DFT results

compound  theory  result
the reaction CCH2OH* + O* → CCHOH* + OH* on Ru(0001)  rev-vdW-DF2  C-H distance in the transition state (breaking bond) 1.45 Å; H-O distance in the transition state (forming bond) 1.23 Å; magnitude of the transition state's imaginary frequency (rigid slab) 1547 cm-1; net Bader charge on the adsorbate in the transition state -1.03 e; zero-point correction to the forward barrier -0.17 eV
bond scission of adsorbed CH3CHCHC that gives CH2CHCHC* and H* on rhodium (211)  rev-vdW-DF2  C-H distance in the transition state (breaking bond) 1.34 Å; magnitude of the transition state's imaginary frequency (rigid slab) 241 cm-1; net Bader charge on the adsorbate in the transition state -0.35 e; zero-point correction to the forward barrier -0.12 eV